Compound & Case & Functional & Remark & Result \\
\hline
aqueous cleavage of the Si-B bond of SiH2(OH)-BH3⁻ (a cluster model of boron-doped silicon) by water (helped by NH3) & 3 more waters included explicitly, 1 mol dm⁻³ etchant, proceeds directly with no adduct & ωB97M-V/SMD//B3LYP-D4 & this method missed its lab check & electronic energy of the reactant complex relative to the separated reactants -34.4 kJ/mol; electronic energy of the first transition state relative to the separated reactants (2 H transfers) 97.8 kJ/mol; electronic energy of the intermediate relative to the separated reactants (with the bond whole) -0.4 kJ/mol; electronic energy of the second transition state relative to the separated reactants (Si-O forms, Si-B breaks and 2 H transfers) 3.5 kJ/mol; electronic energy of the product complex relative to the separated reactants -129.4 kJ/mol \\
the aqueous oxidation of the Si-H bond of Si(SiH3)F2-H (a cluster model of silicon) by peracetic acid with HF & 3 further explicit waters, etchant at 1 mol/L, its parts already together, multistep oxidation & ωB97M-V/SMD//B3LYP-D4 & this method missed its lab check & electronic energy of the reactant complex relative to the separated reactants -31.1 kJ/mol; electronic energy of the first transition state relative to the separated reactants (Si-O forms and 3 H transfers) -12.7 kJ/mol; electronic energy of the intermediate relative to the separated reactants (adduct) -21.8 kJ/mol; electronic energy of the second transition state relative to the separated reactants (H-O forms, Si-H breaks, O-O breaks and H transfer) 28.7 kJ/mol; electronic energy of the product complex relative to the separated reactants -505.8 kJ/mol \\
the aqueous cleavage of the Si-O bond of Si(CH3)F2-OSiH3 (a cluster model of a low-k organosilicate) by OH⁻ & 3 further explicit waters, etchant at 1 mol/L, associative path & ωB97M-V/SMD//B3LYP-D4 & this method missed its lab check & electronic energy of the reactant complex relative to the separated reactants -24.0 kJ/mol; electronic energy of the first transition state relative to the separated reactants (Si-O forms and H transfer) -18.3 kJ/mol; electronic energy of the intermediate relative to the separated reactants (adduct) -109.1 kJ/mol; electronic energy of the second transition state relative to the separated reactants (Si-O breaks) -56.4 kJ/mol; electronic energy of the product complex relative to the separated reactants -87.2 kJ/mol \\
the aqueous oxidation of the Si-H bond of Si(OH)-H on an edge of a ten-atom cage cut from silicon and capped with H, as on a (100) face (a cluster model of silicon) by ClO⁻ & 3 further explicit waters, etchant at 1 mol/L, multistep oxidation & ωB97M-V/SMD//B3LYP-D4 & this method missed its lab check & electronic energy of the reactant complex relative to the separated reactants -54.4 kJ/mol; electronic energy of the first transition state relative to the separated reactants (Si-O forms) -47.8 kJ/mol; electronic energy of the intermediate relative to the separated reactants (adduct) -54.0 kJ/mol; electronic energy of the second transition state relative to the separated reactants (H-O forms, Si-H breaks and O-Cl breaks) 4.9 kJ/mol; electronic energy of the product complex relative to the separated reactants -485.6 kJ/mol \\
hydrolytic cleavage of the cadmium–selenium bond of the CdSe model compound Cd(OH)(H$_2$O)$_2$-SeH by H$_3$O⁺ in aqueous acid & hydrolytic pathway, 1 M etchant, 3 added explicit waters & ωB97M-V/SMD//B3LYP-D4 & this method missed its lab check; includes the metal's uptake of water; the metal may hold too few waters & electronic energy of the reactant complex relative to the separated reactants -129.0 kJ/mol; electronic energy of the product complex relative to the separated reactants -84.9 kJ/mol \\
reaction of HF with Si(OH)$_3$–OSi(OH)$_3$ (model compound for SiO$_2$) that cleaves the Si–O linkage in aqueous solution & associative pathway, 2 additional explicit waters, etchant concentration 1 mol/L & ωB97M-V/SMD//B3LYP-D4 & this method missed its lab check & electronic energy of the reactant complex relative to the separated reactants -52.0 kJ/mol; electronic energy of the first transition state relative to the separated reactants (Si-F forms and H transfer) -10.6 kJ/mol; electronic energy of the first intermediate relative to the separated reactants (adduct) -26.5 kJ/mol; electronic energy of the second transition state relative to the separated reactants (H transfer) -26.3 kJ/mol; electronic energy of the second intermediate relative to the separated reactants (adduct) -33.6 kJ/mol; electronic energy of the third transition state relative to the separated reactants (Si-O breaks) -31.5 kJ/mol \\
oxidation of the Si–H bond in the silicon cluster model SiH(SiH$_3$)F–H by aqueous H$_2$O$_2$ & multistep oxidation in 1 M etchant with 3 extra explicit solvent waters & ωB97M-V/SMD//B3LYP-D4 & this method missed its lab check & electronic energy of the reactant complex relative to the separated reactants -28.2 kJ/mol; electronic energy of the first transition state relative to the separated reactants (Si-O forms and H transfer) -6.3 kJ/mol; electronic energy of the intermediate relative to the separated reactants (adduct) -6.7 kJ/mol; electronic energy of the second transition state relative to the separated reactants (H-O forms, Si-H breaks, O-O breaks and H transfer) 57.8 kJ/mol; electronic energy of the product complex relative to the separated reactants -479.2 kJ/mol \\
the aqueous cleavage of the Ge-Si bond of GeH3-SiH3 (a cluster model of SiGe) by F⁻ with NH4⁺ & 3 further explicit waters, etchant at 1 mol/L, its parts already together, direct path with no adduct & ωB97M-V/SMD//B3LYP-D4 & this method missed its lab check & electronic energy of the reactant complex relative to the separated reactants -23.3 kJ/mol; electronic energy of the first intermediate relative to the separated reactants (with the bond broken and a new group on the center) 106.9 kJ/mol; electronic energy of the second intermediate relative to the separated reactants (with the bond broken and a new group on the center) 107.2 kJ/mol; electronic energy of the third transition state relative to the separated reactants (H transfer) 123.9 kJ/mol; electronic energy of the product complex relative to the separated reactants -2.2 kJ/mol \\